## Hf2Zn (I4/mmm), (103) surface, ending in Hf2Zn over Hf2Zn
DFT (r2SCAN) results
mean in-plane tensile surface stress: 2.0 N/m

## lanthanum disulfide (LaS2) (Pnma), Br_S, 4c site (0.39, 0.25, 0.14), most favorable growth conditions for this defect
r²SCAN with HSE06 band edges results
defect formation enthalpy with the Fermi energy at midgap: 0.55 eV

## BaAl2Te4 (P4/nbm), Al_Te
hybrid DFT (HSE06) results
remark: further charges may be stable
E(+3/+1) - E_VBM: 0.70 eV
E_CBM - E(+3/+1): 1.56 eV
E(+1/0) - E_VBM: 1.43 eV
E_CBM - E(+1/0): 0.83 eV
E(0/-1) - E_VBM: 1.91 eV
E_CBM - E(0/-1): 0.34 eV

## calcium fluoride (CaF2) (Pnma), Cu_i
r²SCAN with HSE06 band edges results
remark: further charges may be stable
number of unpaired electrons per defect of charge +2: 1
number of unpaired electrons per defect of charge +1: 0.00
number of unpaired electrons per defect of charge -1: 0.00

## 4H-SiC (P63mc), Mn on C's site, site 2a at 0 0 0.19
hybrid DFT (HSE06) results
zero-phonon line (ZPL) for electron capture at q = +2: 1.67 eV
Franck–Condon shift for electron capture at charge +2: 0.59 eV
Eem (radiative e⁻ capture, initial charge +2): 1.08 eV
spectral width of the emission at room temperature (e⁻ capture, initial q = +2): 0.48 eV

## cubic yttria, V_Y-F_O pair
hybrid DFT (HSE06) results
remark: the host may rearrange around F_O–v_Y(+1)
binding energy for F_O[+1] + V_Y[0] -> (F_O–V_Y)[+1] (positive = bound): 0.90 eV

## Li4UO5 (I4/m), (101) surface, ending in O over Li, O and U, from the bulk band edges
DFT (r2SCAN) results
valence band maximum below the vacuum level: 5.7 eV

## (001) PrZnSbO surface (P4/nmm), terminated by half a layer of Zn, with Sb beneath
DFT (r2SCAN) results
Δz of surface Zn (positive away from the slab center): -0.94 angstrom